According to r2SCAN, orthorhombic SrMg2Ag3 (space group Cmcm) has a ħω_p of 4.42 eV, a v_F,rms of 6.45 ×10⁵ m/s, an interconnect figure of merit ρλ of 17.5 ×10⁻¹⁶ Ω m², a minimum unscreened plasma frequency of 3.83 eV, a maximum plasma frequency of 4.83 eV and a figure of merit ρλ along the optimal transport axis of 15.6 ×10⁻¹⁶ Ω m².
At the r2SCAN level, tetragonal copper aluminate (CuAl2O4) (space group I41/amd) shows a rate of change of the band gap with pressure of 10.1 meV/GPa, a calculated ∂E_g/∂(ln V) of -2.03 eV, a calculated a_V (lowest direct gap) of -2.10 eV, a volume scaling exponent of the magnetic moment of -0.06 and a bulk modulus (K) of 200 GPa.
At the r2SCAN level, HfZr3Pt2 (space group P4mm) shows an E_form of -0.79 eV per atom.
According to r²SCAN+rVV10, C13H11Cl2NO4 (space group P-1) has a d_NN(C–Cl) of 1.73 Å.
At the r²SCAN+rVV10 level, monoclinic AuSnAsTe3 (space group P21/m) shows a calculated lowest direct bandgap of 0.59 eV and a calculated fundamental gap including spin–orbit effects of 0.36 eV.
According to r2SCAN, ZrRh5As (space group P4/mmm) has an average interband ε₂ between 800 and 2500 nm of 39.
According to HSE06, monoclinic La4TeSeS2 (space group P2/m) has a calculated fundamental gap including spin–orbit effects of 0.00 eV.
According to r2SCAN, hexagonal Sc3RhAl3Si2 (space group P-62m) has an EFG tensor eigenvalue V_zz for Al of -2.30 ×10²¹ V/m², an EFG asymmetry parameter η at the Al site of 0.57, a size of the Al NMR quadrupolar coupling C_Q of 8.16 MHz, a maximum aluminum nuclear quadrupole resonance (NQR) frequency of 2.32 MHz, an EFG tensor eigenvalue V_zz for Si of -2.04 ×10²¹ V/m² and an EFG asymmetry parameter η at the Si site of 0.00.
According to r2SCAN, tetragonal FeZn8 (space group I4/mmm) has a cell volume per atom of 13.6 Å^3/atom.
At the r2SCAN level, tetragonal Sc5Ag4Au (space group P4/mmm) shows a density of states at the Fermi level with spin-orbit coupling of 0.69 per eV per atom.
According to r2SCAN, orthorhombic Hf3V4P4 (space group Immm) has an interband ε_2 at 3 eV of 15 and an interband ε_2 at 5 eV of 12.
According to HSE06, orthorhombic Ba5Bi3O11 (space group Amm2) has a calculated VBM–CBM gap of 0.53 eV.
According to r2SCAN, La8IrAl2 (space group C2/m) has an interband ε_2 at 0.5 eV of 75, an interband ε_2 at 0.75 eV of 55, an interband ε_2 at 1 eV of 44, an interband ε_2 at 1.25 eV of 38, an interband ε_2 at 1.5 eV of 33 and an interband ε_2 at 2 eV of 25.
At the r2SCAN level, hexagonal Ni5Si (space group P-62m) shows a minimum Ni–Ni interatomic distance of 2.44 Å and a d_NN(Ni–Si) of 2.45 Å.
At the r2SCAN level, monoclinic Pt3As2 (space group C2/c) shows a cell volume per atom of 17.1 Å^3/atom.
According to r2SCAN, orthorhombic Ba3PtAu (space group Cmmm) has a Bader volume averaged over Ba sites of 33.7 Å³, a Bader volume averaged over Pt sites of 43.2 Å³ and a Bader volume averaged over Au sites of 50.2 Å³.